Simulation summary

diamond (C), substitutional Mg neighboring H in an interstitial position, charge 0, spin 1/2, about Cs symmetry, nucleus: C with 4 C at 1.46 to 1.56 Å, 1.46 Å from the atom with the most spin, mean of 2 alike
functional: PBEsol on HSE06 geometries
isotropic ¹³C hyperfine coupling a: -8.19 MHz
axial ¹³C hyperfine coupling b (A∥ = a + 2b): 1.51 MHz
net spin on the atom (in its Voronoi cell): 0.007 electrons

otherwise H-terminated Ge(001)-(2×1), reaction Cl* + H* → HCl(g) (recombinative desorption) at facing atoms of two dimer rows (Ge-Cl and Ge-H), 2.56 nm² simulation cell
functional: RPBE//r2SCAN+rVV10
remark: r2SCAN+rVV10 missed its lab check on barriers; a spin crossing wasn't calculated; a state with two lone dangling bonds may have a lower, spin-polarized form; no saddle was found
activation barrier: 1.89 eV